Calculated properties

Calculations on NiGeP (No. 14) with DFT (r2SCAN) yield a mass per unit volume of 6.23 g/cm^3, a formation energy ΔE_cp relative to the most competing phases of 47 meV/atom, a cohesion energy of 4.25 eV atom⁻¹ and a density of states at the Fermi level of 0.13 per eV per atom.

With DFT (r2SCAN), we obtain for RuVP2 (No. 26) a mass per unit volume of 6.60 g/cm^3, a formation energy ΔE_cp relative to the most competing phases of 55 meV/atom, a cohesion energy of 5.17 eV atom⁻¹ and a density of states at the Fermi level of 0.44 per eV per atom.

With DFT (r2SCAN), we obtain for Cu2InBS4 (I-42m) a mass per unit volume of 4.58 g/cm^3, a formation energy ΔE_cp relative to the most competing phases of 20 meV/atom and a cohesion energy of 4.05 eV atom⁻¹.

With DFT (r2SCAN), we obtain for GaCo4Ti3 (No. 166) a mass per unit volume of 7.28 g/cm^3, a formation energy ΔE_cp relative to the most competing phases of -5 meV/atom, a cohesion energy of 4.94 eV atom⁻¹ and a density of states at the Fermi level of 0.28 per eV per atom.